First-principles data

With r2SCAN+rVV10 on rescaled rev-vdW-DF2 geometries, we obtain for one Ru atom filling a monovacancy 3.0 Å beneath the Mo(100) surface (remark: the same calculation in rev-vdW-DF2 missed its lab check on pure metals) a formation energy of substitutional Ru on the Mo site (referenced to the elemental solids) of 0.60 eV and a solute segregation energy (zero at the corresponding site 4.6 Å deep, negative where this site is more stable) of 0.20 eV.
With rev-vdW-DF2, we obtain for substitutional Cu at the Co site 0.9 Å below the Co/Si-terminated CoSi(100) surface (remark: this method missed its lab check on pure metals; the clean slab may be magnetic) a Cu-for-Co substitutional energy E$_{subst}$ (reference states: pure solid Cu, pure ferromagnetic solid Co) of 0.86 eV.
With RPBE on rescaled rev-vdW-DF2 geometries, we obtain for titanium replacing one aluminum atom in the outermost layer of the (110) surface of IrAl terminated by aluminum and iridium (remark: the same calculation in rev-vdW-DF2 missed its lab check on pure metals) a formation energy of substitutional Ti on the Al site (referenced to the elemental solids) of 0.02 eV and a solute segregation energy (zero at the corresponding site 4.4 Å deep, negative where this site is more stable) of 0.01 eV.
With r2SCAN+rVV10 on rescaled rev-vdW-DF2 geometries, we obtain for a substitutional O atom in the topmost atomic layer of the stepped Ru(10$\bar{1}$5) surface (O does not stay on-site when relaxed) (remark: the same calculation in rev-vdW-DF2 missed its lab check on pure metals) a formation energy of substitutional O on the Ru site relative to H$_{2}$O(g) − H$_{2}$(g) and Ru(s) of 0.19 eV and a solute segregation energy (zero at the corresponding site 3.9 Å deep, negative where this site is more stable) of -3.51 eV.